With r²SCAN with spin–orbit coupling, we obtain for tungsten trioxide (No. 57) an intrinsic thermopower at 900 K with a scattering rate proportional to the density of states of -883 uV/K.